Computed values

CaAgBi intermetallic (P6_3mc) by GGA-PBE → E_f -0.57 eV atom⁻¹
magnesium silicofluoride (R-3) by r²SCAN+rVV10 → E_f -3.54 eV atom⁻¹
WSeBr3 (C2/m) by r²SCAN+rVV10 → E_f -0.57 eV atom⁻¹
LiMn6Ge4Sb2 (P6/mmm) by r²SCAN → E_f -0.07 eV atom⁻¹